Calculated properties

According to HISS, tetragonal ZnNi$_{2}$Y$_{3}$ (P4/mmm, tetragonal) has a computed VBM–CBM gap of 0.00 eV.